Calculated properties

- HfO2 (Pca21), vacancy of O, in its lowest form at each charge: r²SCAN (remark: the supercell may bias an open shell's anisotropy; not checked against measurements) minimum principal component of the elastic dipole tensor, charge state +1, Fermi level at the valence band maximum (positive for expansion) -4.1 eV, middle of the three eigenvalues of the elastic dipole P, charge state q = +1, Fermi level pinned at the VBM, P > 0 for expansion -1.1 eV, largest principal value of the elastic dipole tensor in charge state +1 with the Fermi level at the VBM (positive for lattice expansion) 1.1 eV
- 4H-carborundum (P6$_3$mc), complex formed by P substituting for Si and O substituting for C (P$_{\mathrm{Si}}$–O$_{\mathrm{C}}$), in its lowest form at each charge: DD-r2SCAN (remark: not checked against measurements) minimum principal component of the elastic dipole tensor, charge state +1, Fermi level at the valence band maximum (positive for expansion) -10.0 eV, middle of the three eigenvalues of the elastic dipole P, charge state q = +1, Fermi level pinned at the VBM, P > 0 for expansion -4.5 eV, largest principal value of the elastic dipole tensor in charge state +1 with the Fermi level at the VBM (positive for lattice expansion) 17.3 eV
- wurtzite gallium mononitride (P6$_3$mc), Au substituting for Ga (Au$_{\mathrm{Ga}}$), in its lowest form at each charge: DD-r2SCAN (remark: not checked against measurements) minimum principal component of the elastic dipole tensor, charge state +1, Fermi level at the valence band maximum (positive for expansion) 9.1 eV, middle of the three eigenvalues of the elastic dipole P, charge state q = +1, Fermi level pinned at the VBM, P > 0 for expansion 11.0 eV, largest principal value of the elastic dipole tensor in charge state +1 with the Fermi level at the VBM (positive for lattice expansion) 11.0 eV
- cubic diindium trioxide, La in an interstitial position (La$_{\mathrm{i}}$), in the lowest form on its migration path: r²SCAN (remark: not checked against measurements) minimum principal component of the elastic dipole tensor, charge state +3, Fermi level at the valence band maximum (positive for expansion) 23.3 eV, middle of the three eigenvalues of the elastic dipole P, charge state q = +3, Fermi level pinned at the VBM, P > 0 for expansion 23.9 eV, largest principal value of the elastic dipole tensor in charge state +3 with the Fermi level at the VBM (positive for lattice expansion) 23.9 eV
- elemental silicon-I, C in an interstitial position (C$_{\mathrm{i}}$), in its lowest form at each charge: DD-r2SCAN minimum principal component of the elastic dipole tensor, charge state -1, Fermi level at the valence band maximum (positive for expansion) -6.4 eV, middle of the three eigenvalues of the elastic dipole P, charge state q = -1, Fermi level pinned at the VBM, P > 0 for expansion 2.6 eV, largest principal value of the elastic dipole tensor in charge state -1 with the Fermi level at the VBM (positive for lattice expansion) 15.3 eV
- wurtzite AlN (P63mc), As on N's site next to a vacancy of N, in the lowest form on its migration path: HSE (remark: a rival form or path lies close; not checked against measurements) minimum principal component of the elastic dipole tensor, charge state +1, Fermi level at the valence band maximum (positive for expansion) 18.4 eV, middle of the three eigenvalues of the elastic dipole P, charge state q = +1, Fermi level pinned at the VBM, P > 0 for expansion 19.1 eV, largest principal value of the elastic dipole tensor in charge state +1 with the Fermi level at the VBM (positive for lattice expansion) 24.7 eV
- alpha-aluminum(III) oxide, complex formed by a native O interstitial and a native O interstitial (O$_{\mathrm{i}}$–O$_{\mathrm{i}}$), in its lowest form at each charge: DD-r2SCAN (remark: not checked against measurements) lowest eigenvalue of the elastic dipole tensor in charge state 0 (positive for lattice expansion) 25.7 eV, intermediate eigenvalue of the elastic dipole tensor in charge state 0 (positive for lattice expansion) 33.8 eV, highest principal component of the elastic dipole tensor, P$_{max}$ (charge state 0, positive for expansion of the host) 64.7 eV
- ordered Hf$_{0.5}$Zr$_{0.5}$O$_2$ (Pc), complex formed by H in an interstitial position and Al substituting for Hf (H$_{\mathrm{i}}$–Al$_{\mathrm{Hf}}$), an ordered alloy, in its lowest form at each charge: r²SCAN (remark: not checked against measurements) lowest eigenvalue of the elastic dipole tensor in charge state 0 (positive for lattice expansion) -8.1 eV, intermediate eigenvalue of the elastic dipole tensor in charge state 0 (positive for lattice expansion) -3.2 eV, highest principal component of the elastic dipole tensor, P$_{max}$ (charge state 0, positive for expansion of the host) 7.4 eV